Crystal  Symmetry  Case  Method  Remark  Result
polar orthorhombic (Pca21) Hf0.5Zr0.5O2 with Sr on 6.25% of the cation sites and compensating vacancies on 3.12% of the O sites  -  clamped to the polar phase's (001) plane at +2% biaxial strain, in its own lowest orientation, one quasi-random Hf15Zr15Sr2O62 cell  r²SCAN+rVV10  -  cell volume normalised by the number of cation sites 34.58 Å3; (σ<sub>xx</sub> + σ<sub>yy</sub>)/2 with z along the plane normal, tensile positive 4.5 GPa
adsorbate-free Y<sub>2</sub>O<sub>3</sub>(111) (bixbyite)  -  reaction Y* + 3 HCl(g) + 2 PMe3(g) → Y vacancy holding 3 H + YCl3(PMe3)2(g) at a top Y atom (originally bonded to 5 O), A = 1.94 nm² per surface cell  HSE06-D3(BJ)//r²SCAN+rVV10  not checked against measurements  total reaction energy per atom removed -2.88 eV
p(2×2)-O/Ir(111) (0.25 ML, fcc hollow)  -  Cl atom (in ClSn; bonded to Sn) of reacted SnCl4 (split into ClSn (on Ir) and 3 × Cl (on Ir)), coverage 0.98 × 10¹⁴ cm⁻²  r²SCAN on r²SCAN+rVV10 geometries  other products may be lower  Bader charge on Cl in the ground state -0.47 e; Bader charge of Cl with the core hole (hole charge included) 0.06 e; screening electrons gained by the adsorbate with the core hole (Bader count, which overstates charge transfer) 0.83
monoclinic HfO2  P21/c  Zr on Hf's site next to interstitial O, charge +1, spin 1/2, about C1 symmetry, nucleus: Hf with 8 O at 2.06 to 2.58 Å, 2.58 Å from the atom with the most spin  HSE06  this charge is never the stable one; the isotropic part lacks core polarization  Hf-177 isotropic HFCC -4.76 MHz; dipolar ¹⁷⁷Hf hyperfine coupling constant T (A∥ = a<sub>iso</sub> + 2T) -0.19 MHz
NH<sub>3</sub>-aided aqueous reaction of water with the SiGe model cluster Si(OH)<sub>3</sub>-GeH<sub>3</sub> that breaks the Si–Ge bond  -  3 additional explicit water molecules, 1 M etchant, associative pathway, not the lowest path found  ωB97M-V/SMD//B3LYP-D4  this method missed its lab check; ωB97M-V's barriers for Ge and SiGe are far above those from measured etch rates  Gibbs free energy barrier at 25 °C (largest rise from the reactants or any preceding minimum) 59.9 kJ/mol
bare TiN(100)  -  Si atom (bonded to 3 H and N, and to N of the surface) of intact adsorbed SiH3(NMe2), coverage 0.86 per nm²  r²SCAN on r²SCAN+rVV10 geometries  -  Bader charge on Si in the ground state 2.83 e; Bader charge of Si with the core hole (hole charge included) 2.08 e; screening electrons gained by the adsorbate with the core hole (Bader count, which overstates charge transfer) 0.75
reaction SiH3CH3* → CH3* + SiH3* on Si-terminated PtSi(011) (axes b < a < c) precovered with 4.4 PF3 per nm²  -  lateral cell area: 1.58 nm²  r²SCAN+rVV10//rev-vdW-DF2  the same calculation in rev-vdW-DF2 missed its lab check on clean surfaces' barriers; the layer rearranges into a lower form than its reference; an adsorbed state may be short-lived; counts from the reactant's rearranged layer; the search may have missed a lower arrangement of the layer  reverse reaction barrier with respect to separately adsorbed products 2.65 eV
alpha-Al2O3  R-3c  Nb on Al's site, net spin 1 μB at charge +1 and 2 μB at charge 0  DD-r²SCAN  -  mass-weighted displacement ΔQ between charge states +1 and 0 1.19 amu^½ Å; maximum ionic displacement between the +1 and 0 charge states 0.11 Å
cadmium at the (11-21)[1-100] symmetric tilt grain boundary in hcp titanium  -  solute on the Ti site 0.9 Å away from the interface plane, boundary area of 0.74 nm² per solute atom  r2SCAN  this method missed its lab check  ΔE<sub>seg</sub> (bulk Ti substitutional reference, negative = exothermic segregation) -0.04 eV
a-GaZnO (Ga:Zn = 1:5)  -  O atom (bonded to 4 Zn; 3.48 Å from the defect) at an O vacancy holding one H (charge +1; as H on metal; the missing O was bonded to 2 Ga and 1 Zn; nearest metals Ga at 1.9 Å, Ga at 2.0 Å, Zn at 2.6 Å, Zn at 3.0 Å and Zn at 3.4 Å)  LAK on r²SCAN geometries  such values missed their lab check; a learned potential made the glass  ¹⁷O NMR quadrupolar coupling parameter C_Q -1.63 MHz
(0001) surface of β-Si<sub>3</sub>N<sub>4</sub> covered with NH<sub>2</sub> (6.0 nm⁻²) and NH (6.0 nm⁻²)  -  reaction Ta-N-H* + TiCl4 → Ta-N-TiCl3* + HCl (next cycle's ligand exchange; following N-H* + TaCl5 → N-TaCl4* + HCl and then N-TaCl4* + NH3 → N-TaCl3(NH2)* + HCl and then N-TaCl3(NH2)* + NH3 → N-TaCl2(NH2)2* + HCl and then N-TaCl2(NH2)2* + NH3 → N-TaCl(NH2)3* + HCl and then N-TaCl(NH2)3* + NH3 → N-Ta(NH2)4* + HCl; the grafted Ta is bonded to one NH of the surface), lateral cell size 1.50 nm²  transition-state theory on RPBE//r²SCAN+rVV10  r2SCAN+rVV10 missed its lab check on barriers; a higher saddle may lie on the way; the saddle covers only a later part of the step  log₁₀(k/s⁻¹) from the initial state at 100 °C 2.8; log₁₀(k/s⁻¹) from the initial state at 200 °C 5.2; log₁₀(k/s⁻¹) from the initial state at 300 °C 6.7; log₁₀(k/s⁻¹) from the initial state at 400 °C 7.8
α-cristobalite SiO<sub>2</sub>(101) with 4.9 Q3 silanols per nm²  -  etch step (*O)3SiF + HF(g) + HF(g) → (*O)2SiF2 + *OH + HF(g) (HF breaking the Si-O back bond, with a second HF as the proton's relay), A = 1.63 nm² per surface cell  r²SCAN+rVV10  this method missed its lab check on barriers  reaction barrier with respect to the adsorbed reactant 1.44 eV; transition-state energy relative to the separated reactants 0.12 eV; barrier for the reverse step, starting from the adsorbed products 0.50 eV
a-InGaO (In:Ga = 1:5)  -  Ga atom (bonded to 4 O; 2.91 Å from the defect) at interstitial H (charge -1; as H on metal; nearest metals Ga at 1.5 Å, In at 2.5 Å, Ga at 2.8 Å, Ga at 2.9 Å and Ga at 3.2 Å)  r2SCAN  not checked against measurements; a learned potential made the glass; usually not the lowest form at this charge; without the cell's charged background, about 0.2 eV higher per unit of positive charge; with the core hole its sign may differ  initial-state Ga 1s core-level shift (CLS) from the mean Ga binding energy in the defect-free film -0.17 eV; initial-state gallium 1s core-electron binding energy minus that of the same atom without the defect 0.05 eV
titanium monosilicide  Pnma  vacancy-assisted Ru migration, substituting for Ti, with an Ti vacancy partner, cell setting b < c < a, rich conditions bounded by the elemental phases or by spontaneous vacancy formation, other compounds neglected  RPBE on r²SCAN geometries  the same calculation in r2SCAN missed its lab check; diffusion in real samples may be far faster  E<sub>a</sub> for diffusion, equilibrium c<sub>v</sub>, Ti-rich 5.71 eV; E<sub>a</sub> for diffusion, equilibrium c<sub>v</sub>, Si-rich 4.23 eV
rutile SnO2  P42/mnm  interstitial Fe, charge +3, 5 unpaired electrons  r²SCAN + T-matrix  not checked against measurements; the defect's scattering is probably a little low; a charged defect's resonance can depend on the cell's size; leaves out scattering by the defect's spin or reorientation  lowest resonant phonon-scattering frequency, sharp or broad, from the scattering phase shifts 1.8 THz
zinc-blende boron nitride  -  N-on-B antisite defect, charge +1, spin 1/2, about C3v symmetry, nucleus: B with 4 N at 1.54 to 1.63 Å, 3.12 Å from the atom with the most spin, mean of 6 alike  PBEsol on HSE06 geometries  -  isotropic hyperfine parameter a for ¹¹B 0.93 MHz; axial part b of the boron-11 hyperfine tensor (where A∥ = a + 2b) 0.83 MHz; boron-11 quadrupole coupling constant (QCC) 0.94 MHz; Voronoi atomic spin population ρ 0.002 electrons
wurtzite aluminium nitride  -  Mo at the Al position, q = -1, S = 2, approximate C1 symmetry  PBEsol on HSE06 geometries  -  integrated spin density summed over all Al sites 0.52 electrons; integrated spin density summed over all Mo sites 2.64 electrons; integrated spin density summed over all N sites 0.84 electrons
gas-phase abstraction by CH<sub>3</sub> from Rh(N,N'-dimethylacetamidinate)(CO)<sub>2</sub>, giving Rh(CH<sub>3</sub>NC(CH<sub>2</sub>)NCH<sub>3</sub>)(CO)<sub>2</sub> + CH<sub>4</sub>  -  Me-amd: N,N'-dimethylacetamidinate  PW6B95-D3(BJ)//ωB97X-D3(BJ)  the same calculation in ωB97M-V missed its lab check on activation energies  ΔH‡(298 K) relative to separated reactants on the doublet surface 29.9 kJ/mol
In at an Mo site in a-Mo<sub>2</sub>C  -  averaged over the different sites  RPBE on r²SCAN geometries  not checked against measurements; a learned potential made the glass; sites were chosen for an easy hop of the host's atom  solute–vacancy binding energy for an adjacent Mo vacancy (positive = attraction) 0.53 eV
hydroxylated wurtzite ZnO(0001), with 5.6 bridging OH per nm²  -  Sn atom (in C7H19N2Sn; bonded to 2 N and C, and to 2 O of the surface) of the adsorbed product of the step O-H* + Sn(iPr)(NMe2)3 → O-Sn(iPr)(NMe2)2* + HNMe2, coverage 0.92 per nm²  r²SCAN on r²SCAN+rVV10 geometries  the slab has an unscreened polarization field; the product may have lower forms  Bader charge on Sn in the ground state 2.07 e; Bader charge of Sn with the core hole (hole charge included) 2.26 e; screening electrons gained by the adsorbate with the core hole (Bader count, which overstates charge transfer) 0.34
amorphous Al3O3N  -  reaction Al-O + HBr → Al-Br + H-O of one molecule with one Al-O bond, at one 1.76 Å bond picked as typical, with the attacked Al bonded to 2 O and 2 N, and the leaving O to 3 Al at angles of 93° and 137° to the bond  r²SCAN+rVV10  this method missed its lab check on reaction energies; a learned potential made the glass; other bonds change too; the search is unsure in glasses with a metal; the attacked bond doesn't fully break  ΔG<sub>rxn</sub> (25 °C, each gas at 1 bar) 3.62 eV; ΔG<sub>rxn</sub> (400 °C, each gas at 1 bar) 4.24 eV; ΔG<sub>rxn</sub> (900 °C, each gas at 1 bar) 5.05 eV
diamond cubic elemental silicon  Fd-3m  Ge at a substitutional site adjacent to a N interstitial defect, total magnetic moment 1 μB for q = 0 and 0 μB for q = -1, metastable configuration at q = 0  r²SCAN + one-dimensional multiphonon theory with HSE06 coupling  from an extrapolated curve; other routes probably dominate; such values missed their lab check badly, and real capture can be far faster  σ<sub>p</sub> (direct multiphonon, 300 K, q = -1) 6.5e-14 cm²
NH<sub>2</sub>/m-ZrO<sub>2</sub>(001) (clean surface)  -  associative (non-dissociative) adsorption at 0.93 nm⁻²  ωB97M-V//r²SCAN+rVV10  not checked against measurements; the surface is metastable, as it has a lower form  electronic adsorption energy ΔE<sub>ads</sub>, exothermic negative -1.42 eV
bare MgO(100)  -  F atom (bonded to 5 Mg of the surface) of the adsorbed product of the step WF6 → WF5* + F*, coverage 0.71 per nm²  r²SCAN on r²SCAN+rVV10 geometries  the product may have lower forms  Bader charge on F in the ground state -0.92 e; Bader charge of F with the core hole (hole charge included) -0.10 e; screening electrons gained by the adsorbate with the core hole (Bader count, which overstates charge transfer) 0.08